DFT results

Within PBE, a neutral Ta vacancy in HfTa2Mo2C5 (C2/m) (30-atom cell) is found to have a mean radial shift ⟨Δr⟩ of the defect's first neighbours (negative if inward) of 0.041 Å and a maximum host-atom displacement of 0.158 Å.

Within PBEsol, ordered Sc₀.₆In₀.₄N (C2/m) is found to have a Hill shear modulus of 120.9 GPa, a Young's modulus (Voigt–Reuss–Hill average) of 301.4 GPa, a Voigt-Reuss-Hill Poisson ratio ν_VRH of 0.247, a longitudinal sound velocity vl (polycrystalline) of 7.641 km/s and a transverse sound velocity vt of the polycrystalline aggregate of 4.430 km/s.

The (010) surface of Si2CGe (Cm) (8.6 Å film) was studied in LDA (remark: doubtful: the gap is so narrow that the bands may be crossed or inverted), where its calculated bandgap equals 0.08 eV.

Within LDA, the neutral As vacancy (site 4 of 5) in ordered In₀.₈Ga₀.₂As (Cm) (30-atom cell, from the pure elements) (remark: doubtful: it includes the strain energy of another functional's geometry) is found to have a defect formation energy of 2.64 eV.

Within PBE, ordered Hg₀.₅Zn₀.₅Se₀.₅S₀.₅ (R3m) is found to have a lattice parameter a of 4.117 Å, a c of 20.57 Å, a mass per unit volume of 6.221 g/cc, an average distance from each atom to its closest neighbor of 2.487 Å and an avg. distance from S to its 4 NNs of 2.487 Å.

Within PBE, neutral Ga on the Se site (site 1 of 3) in a sheet of ordered Al₀.₆₂₅Ga₀.₃₇₅Te₀.₅Se₀.₅ (32-atom cell) (remark: doubtful) is found to have an electron work function of 4.17 eV.

Within PBE, Bi₃YLu₂O₉ (P31m) is found to have a volume per atom of 14.5 A^3/atom.

Within PBE, the (0 0 1) surface of Ag₂Ni₃Sn₂ (C2/m) (5.1 Å film) is found to have a density of states N(E) averaged over approximately EF ± 0.2 eV of 0.924 states/eV per atom.